Computed values

compound & symmetry & case & method & remark & result \\
\hline
RuPt intermetallic & R-3m, #166 & (11-20) surface, 4.1 Å slab & MS-PBEl & - & computed bandgap energy 0.00 eV \\
gold antimonide AuSb & Pnma, #62 & (100) surface, 12.3 Å slab & hybrid DFT (HSE06) & - & computed bandgap energy 0.00 eV \\
MnCr2WO8 & Cmmm & (100) surface, 9.5 Å film & PBEsol+DMFT & not the ground state & maximum long-time d-shell magnetic moment in the paramagnetic phase 3.908 μB; maximum instantaneous local moment of a d shell 3.974 μB \\
La2AgCu intermetallic & Pmn2_1, #31 & (100) surface, 4.7 Å slab & DFT (PBEsol) & - & work function Φ 3.06 eV \\
In5AlAs2Sb4 & P1, #1 & V_{In}^0 center (site 1 of 5), 36-atom host supercell & hybrid DFT (HSE06) & - & computed widest band gap in the vicinity of the Fermi level 0.433 eV; computed energy separation between the highest filled and lowest empty states 0.000 eV \\
Ba3HfZrO7 & Cmcm & - & vdW-DF-cx & doubtful: it includes the strain energy of another functional's geometry & ΔEf -3.63 eV per atom \\
Pb2SnSSe2 & Imm2 & (100) surface, 8.4 Å film & hybrid DFT (HSE06) & - & electron affinity (EA) 3.31 eV \\
FePt3 & P4/mmm & Au substituting for Fe, 1 in 8 & DFT (r2SCAN) & - & electronic density of states near the Fermi level (within about 0.4 eV) 0.756 states/eV per atom; spin polarization ratio near the Fermi energy -0.55 %; total magnetic moment per cell 5.272 μB; largest on-site spin moment 3.624 μB \\
Ca4PBr5 & C2/m, #12 & - & DFT (r2SCAN) & - & computed Eg^dir 2.435 eV \\
Ti3GaAl2 intermetallic & - & (100)-oriented film, t_film ≈ 8 Å, surface ∥ parent {112}_tet, Ge replacing the outermost Al & WC+SOC & - & electronic density of states near the Fermi level (within about 0.2 eV) 1.008 states/eV per atom \\
Ga4NP2As & Pm, #6 & S_{N} center, on 1 of 4 sublattice sites & hybrid DFT (HSE06) & doubtful: it includes the strain energy of another functional's geometry & substitutional energy -1.24 eV \\
K2BaMnV2O8 & P-3m1 & neutral Mn-on-V antisite, 28-atom cell & hybrid DFT (HSE06) & - & computed widest band gap in the vicinity of the Fermi level 3.107 eV; computed energy separation between the highest filled and lowest empty states 3.107 eV; total magnetic moment per cell 12 μB; largest on-site spin moment 4.438 μB \\